First-principles data

Crystal; Symmetry; Theory; Static dielectric constant κ; observed
rhombohedral TiV2O7; R-3, rhombohedral; r2SCAN+U; 37.6; -
triclinic HfTiO4; P-1, triclinic; r2SCANh; 23.7; HfTiO4 (Pbcn): static permittivity 33.3 (ceramic, quenched (high) form)
BiAsO3; Pc; r2SCAN+D4; 16.1; -
rhombohedral perovskite BiAlO3; -; r2SCANh; 44.2; static permittivity 94.2 (rhombohedral, ceramic, 298 K)
rhombohedral MgAuInS3; R3m, rhombohedral; HSEsol; 9.1; -
Al7O3(PO4)5; P1; r²SCAN; 4.0; -
monoclinic AlBO3; C2/c, monoclinic; r²SCAN; 5.6; -
orthorhombic HgTiMoO6; Pbcn, orthorhombic; r2SCANh; 39.0; -